DFT results

Calculations on the band of the symmetric N-C stretch of CH3 bonded to N (3 modes per cell) at the reacting site after the step Ge-H* + Hf(NMe2)4 → Ge-Hf(NMe2)3* + HNMe2 on H-terminated Ge(100)-(2×1) (one H per dimer atom) (A_cell = 1.3 nm²) with PBEsol (remark: not checked against measurements; the product may have lower forms) yield an IR intensity per cell from the dynamic dipole normal to the surface of 16 km/mol.
Calculations on threefold-coordinated C with one dangling bond and three C neighbours, near the SiO2/diamond(111) interface (0.7 Å into the diamond from interface 1, total charge +1, reaction: C-H + H on an anion → bare C + H2) with HSE06 (remark: one path at one site in one model; not checked against measurements) yield an energy of the initial state relative to the neutral dangling bond alone, H2 in the gas and a hole at the valence edge of diamond of -2.98 eV, an energy of the transition state relative to the neutral dangling bond alone, H2 in the gas and a hole at the valence edge of diamond of 0.34 eV and an energy of the final state relative to the neutral dangling bond alone, H2 in the gas and a hole at the valence edge of diamond of 0.01 eV.
Calculations on a C atom (bonded to 2 H and 2 C; one of 5 alike) of intact adsorbed (1,5-cyclooctadiene)(ethylcyclopentadienyl)iridium on p(2×2)-O/Ir(111) (0.25 ML, fcc hollow) (coverage = 0.98/nm2) with r2SCAN ΔSCF on r2SCAN+rVV10 geometries (remark: not checked against measurements) yield an initial-state part of the C 1s shift (relative to C bonded to 2 H and 2 C in gaseous Ir(EtCp)(cod), a mean over 5 such atoms, after adding the adsorbate-free surface's work function) of 1.93 eV.
With r²SCAN, we obtain for an ordered alloy with Mg on 1 of 8 Ga sites in GaN (P63mc) (wurtzite structure, neutral Ga7MgN8 cell of symmetry P3m1, in tension along [0001], other stresses relaxed) (remark: not checked against measurements; run without spin, though a magnetic state lies lower at the highest stress; earlier instabilities weren't tested) an ideal tensile strength (first maximum of the true stress) of 32.3 GPa, an engineering tensile strain at peak stress of 13.6 % and an ideal tensile strength change (σ_alloy − σ_host)/σ_host of -6.6 %.